{"formula": "amorphous SiO2 surface with 4.1 OH groups per nm²", "case": "band of the rock of CH3 bonded to N (the 2nd highest in wavenumber of 4 such; 2 modes per cell) at the reacting site before the step O-H* + O-SiMe2(NMe2)* → (O)2SiMe2* + HNMe2 (earlier: SiMe2(NMe2)2 binds at O-H and loses NMe2 as HNMe2), computational cell 1.5 nm² in area", "xc": "rev-vdW-DF2", "remark": "such values missed their lab check in r2SCAN+rVV10; one small patch, and a learned potential made the glass", "mean harmonic wavenumber weighted by IR intensity [cm⁻¹]": 1142}
{"formula": "oxygen vacancy (V_O) in amorphous InGaZnO4 quenched at 3 K/ps", "case": "number of atoms: 168, sample index: 7", "xc": "DD-PBE0 + transition-state theory with r2SCAN prefactors", "remark": "a learned potential made the glass; not checked against measurements", "common logarithm of the defect's diffusion coefficient in cm² s⁻¹, charge state +2, 100 °C": -20.8, "common logarithm of the defect's diffusion coefficient in cm² s⁻¹, charge state +2, 200 °C": -17.0, "common logarithm of the defect's diffusion coefficient in cm² s⁻¹, charge state +2, 300 °C": -14.5, "common logarithm of the defect's diffusion coefficient in cm² s⁻¹, charge state +2, 400 °C": -12.7}